Simulation summary

[PET-MAD-S 1.6 (machine-learned potential)] ScAuSn in No. 187 (remark: without LO-TO splitting): maximum zone-center phonon frequency (no LO-TO splitting) = 186 cm^-1
[rVV10] C10H12N4O5Se in No. 1 (remark: without LO-TO splitting): maximum zone-center phonon frequency (no LO-TO splitting) = 3441 cm^-1
[PET-OMat-S (machine-learned potential)] MnCu2 in No. 71 (remark: doubtful: it relaxed to a cell whose proportions differ from the given one's by over 8%; without LO-TO splitting): maximum zone-center phonon frequency (no LO-TO splitting) = 235 cm^-1
[DFT-PBEsol] Fe2NiSn in No. 123, lattice parameters set to Ir2NiSn values (remark: without LO-TO splitting): maximum zone-center phonon frequency (no LO-TO splitting) = 231 cm^-1
[DFT-PBEsol] Ag2AuSn4 in No. 12 (remark: without LO-TO splitting): maximum zone-center phonon frequency (no LO-TO splitting) = 156 cm^-1
[MACE-MPA-0 (machine-learned potential)] Cu6Pb in No. 166 (remark: without LO-TO splitting): maximum zone-center phonon frequency (no LO-TO splitting) = 202 cm^-1
[PET-OMat-S (machine-learned potential)] ZrVNi2Si4 in P4mm (remark: without LO-TO splitting): maximum zone-center phonon frequency (no LO-TO splitting) = 388 cm^-1
[GAM] YSn2 in No. 141 (remark: doubtful: it relaxed to a cell whose proportions differ from the given one's by over 8%; without LO-TO splitting): maximum zone-center phonon frequency (no LO-TO splitting) = 161 cm^-1
[PET-MAD-S 1.6 (machine-learned potential)] CaWSe4 in No. 88 (remark: without LO-TO splitting): maximum zone-center phonon frequency (no LO-TO splitting) = 316 cm^-1
[DFT-HSE06] MgNa2SnS4 in No. 82 (remark: doubtful: it relaxed to a cell whose proportions differ from the given one's by over 8%; without LO-TO splitting): maximum zone-center phonon frequency (no LO-TO splitting) = 362 cm^-1
[DFT-r2SCAN] K2TaNbO6 in No. 8, uniaxial strain ε = +2% along [001] (remark: without LO-TO splitting): maximum zone-center phonon frequency (no LO-TO splitting) = 842 cm^-1
[DFT-PBEsol] PbNbNO2 in No. 123 (remark: without LO-TO splitting): maximum zone-center phonon frequency (no LO-TO splitting) = 540 cm^-1
[MACE-MPA-0 (machine-learned potential)] Cu5Al4 in No. 139 (remark: without LO-TO splitting): maximum zone-center phonon frequency (no LO-TO splitting) = 297 cm^-1
[MACE-MPA-0+D3(BJ) (machine-learned potential)] CdAl2GeO6 in No. 164 (remark: without LO-TO splitting): maximum zone-center phonon frequency (no LO-TO splitting) = 822 cm^-1
[SevenNet-0 (machine-learned potential)] Co4Ru5 in No. 139 (remark: without LO-TO splitting): maximum zone-center phonon frequency (no LO-TO splitting) = 232 cm^-1
[SevenNet-0 (machine-learned potential)] MgPtF6 in No. 163 (remark: without LO-TO splitting): maximum zone-center phonon frequency (no LO-TO splitting) = 616 cm^-1